Q: What does r²SCAN with spin-orbit coupling give for PbBiO₂I [I4mm, no. 107]?
A: The overall single-axis fraction of the CBM spin texture (r2SCAN) is 50 % and the r2SCAN VBM valley splitting is 23 meV.